DFT results

r²SCAN+rVV10 run on Ni2MnS6 [C2/m, #12] finished: size of the Mn NMR quadrupolar coupling CQ = 8.09 MHz, max. NQR freq. (Mn) = 2.27 MHz
r2SCAN run on Zr2Mn3Ir [R-3m, #166] finished: size of the Mn NMR quadrupolar coupling CQ = 28.8 MHz, max. NQR freq. (Mn) = 8.43 MHz
r2SCAN run on MgAu8Ga2 [P-1, #2] finished: size of the Ga NMR quadrupolar coupling CQ = 10.2 MHz, max. NQR freq. (Ga) = 5.52 MHz
r2SCAN run on Tb2Pd2In [P4/mbm, #127] finished: size of the In NMR quadrupolar coupling CQ = 160 MHz, max. NQR freq. (In) = 26.6 MHz
r2SCAN run on MgTi2Ni2 [P4/mbm] finished: size of the Ti NMR quadrupolar coupling CQ = 17.3 MHz, max. NQR freq. (Ti) = 3.55 MHz, main component Vzz of the EFG tensor at Ni = 3.29 ×10²¹ V/m², quadrupole asymmetry parameter for nickel = 0.51, size of the Ni NMR quadrupolar coupling CQ = 12.9 MHz, max. NQR freq. (Ni) = 6.71 MHz
r2SCAN run on Ba2ZnF6 [Cmce, #64] finished: size of the Zn NMR quadrupolar coupling CQ = 18.6 MHz, max. NQR freq. (Zn) = 5.57 MHz
r2SCAN run on Hf3CoCu2Al3 [P-62m, #189] finished: size of the Co NMR quadrupolar coupling CQ = 29.3 MHz, max. NQR freq. (Co) = 6.28 MHz, main component Vzz of the EFG tensor at Cu = -4.18 ×10²¹ V/m², quadrupole asymmetry parameter for copper = 0.00, size of the Cu NMR quadrupolar coupling CQ = 22.2 MHz, max. NQR freq. (Cu) = 11.1 MHz
r²SCAN+rVV10 run on Sr2PtSbN [P4/mmm] finished: size of the Sb NMR quadrupolar coupling CQ = 433 MHz, max. NQR freq. (Sb) = 130 MHz, main component Vzz of the EFG tensor at N = -2.48 ×10²¹ V/m², quadrupole asymmetry parameter for nitrogen = 0.00, size of the N NMR quadrupolar coupling CQ = 1.23 MHz, max. NQR freq. (N) = 0.919 MHz